DFT results

* Ba2Nb2O7 [C2/m]: BEEF-vdW elastic Debye temperature 242.6 K
* MoPd6Al [P4/mmm]: DFT-LDA density of states within about 0.2 eV of the Fermi level 0.777 states/eV per atom, largest spin moment on one atom 0.000 μB
* Ag2CaPbBr6 [R3]: DFT (PBEsol) (remark: doubtful) hole mass (harmonic mean over directions) 0.923 m_e
* TaPt [Pmma]: HSE06 hybrid DFT (remark: doubtful: it includes the strain energy of another functional's geometry) formation energy -0.7 eV per atom